First-principles data

Q: What does r2SCAN+rVV10//rev-vdW-DF2 give for the decomposition HCOOH* → HCO* + OH* at 1.8 PhEt nm⁻² precoverage on Ru(10-15) (1.69 nm² cell, PhEt: ethylbenzene) (remark: the same calculation in rev-vdW-DF2 missed its lab check on clean surfaces' barriers)?
A: The activation barrier for the back reaction starting from separately adsorbed products is 1.08 eV.